First-principles data

[r2SCAN] a-InGaZnO4 at a low density of 5.24 g/cm³, O atom (bonded to 1 Ga and 1 Zn; to 1 In, 1 Ga and 1 Zn without the defect; 2.34 Å from the defect) at interstitial H (charge -1; as a hydroxyl; nearest metals Ga at 2.5 Å, In at 2.8 Å, Zn at 3.1 Å, Ga at 3.2 Å and Zn at 5.4 Å) (remark: such values missed their lab check; a learned potential made the glass; it may ionize in a larger cell; metals trap two of the electrons, and in HSE06 such forms are almost never as stable as charge +1; includes a lasting rearrangement of the glass): oxygen-17 quadrupolar coupling C_Q = 4.93 MHz, EFG asymmetry parameter η = 0.67
[r2SCAN] amorphous InGaZnO_x (In/Ga/Zn molar ratio 1/3/2), O atom (bonded to 1 In, 1 Ga and 1 Zn; to 1 In, 1 Ga and 2 Zn without the defect; 2.54 Å from the defect) at an O vacancy (charge 0; the missing O was bonded to 1 In, 1 Ga and 2 Zn; nearest metals Ga at 1.4 Å, Zn at 1.4 Å, In at 2.5 Å, Zn at 2.7 Å and Zn at 3.4 Å) (remark: such values missed their lab check; a learned potential made the glass): oxygen-17 quadrupolar coupling C_Q = 3.65 MHz, EFG asymmetry parameter η = 0.33